First-principles data

At the MS2 level, a (0 1 0) slab of Al₅As₃Sb₂ (#8) (6.2-Å-thick slab) shows an ionization energy of 5.4 eV.
According to optB88-vdW, a (112̄0) slab of ilmenite-type ZnSiO₃ (4.8-Å-thick slab) has an ionization energy of 6.9 eV.
According to HSE06 hybrid DFT, a (112̄0) slab of CsAcTe₂ (#166) (7.2-Å-thick slab) has an ionization energy of 4.3 eV.
According to r2SCAN meta-GGA, a (0 0 1) slab of CsI₄ (#14) (5.1-Å-thick slab) has an ionization energy of 6.0 eV.
At the HLE17 level, a sheet of ScInTe3 (Cmc21) (2 layers) shows an ionization energy of 6.5 eV.
At the HSEsol level, a (0 1 0) slab of Be₂CdSe₃ (#43) (11.6-Å-thick slab) shows an ionization energy of 6.3 eV.
At the r2SCAN+D3(BJ) level, a sheet of HfTeSe4 (C2/m) (2 layers) shows an ionization energy of 5.7 eV.
At the DFT (PBEsol) level, a (112̄0) slab of Cs₂Y₂S₃Te (#156) (10.3-Å-thick slab) shows an ionization energy of 3.7 eV.
According to r2SCAN meta-GGA, a (0 1 0) slab of HgZn₄S₂Te₃ (#8) (6.2-Å-thick slab) has an ionization energy of 5.6 eV.
According to r2SCAN+SOC, a (1 0 0) slab of Cs₂PbF₂Cl₂ (#139) (7.3-Å-thick slab) has an ionization energy of 5.3 eV.
According to SCAN+rVV10, a (1 0 0) slab of CuIrS₂ (#12) (11.7-Å-thick slab) has an ionization energy of 4.1 eV.
According to r2SCAN meta-GGA, the (100) surface of InAlPAs (Pmn21) (8.2 Å film) has an ionization energy of 5.6 eV.
At the HSE12 level, the (11-20) surface of KGdTe2 (R-3m) (8.9 Å film) shows an ionization energy of 5.1 eV.
According to HISS, a (0 0 1) slab of NiSeS (#198) (11.3-Å-thick slab) has an ionization energy of 5.2 eV.
According to DFT-LDA, the (100) surface of Pb3SSeTe (C2/m) (19.5 Å film) has an ionization energy of 4.5 eV.
According to DFT-LDA, a nanosheet of Sn₂S₃Se (#8) (number of layers: 1) (remark: doubtful) has an ionization energy of 6.6 eV.